First-principles data

Crystal; Space group; Theory; Theoretical smallest direct gap [eV]
CdCu2SiSSe3; #8; N12-SX; 1.748